Computed values

PBEsol predicts that Ta substituting for Ru at the Σ3 (112)[1-10] symmetric tilt grain boundary in CsCl-type RuAl (1.15 solute atoms per nm²) (remark: not checked against measurements) has a segregation energy relative to the equivalent site in bulk RuAl (negative if bound), most stable site of -0.74 eV.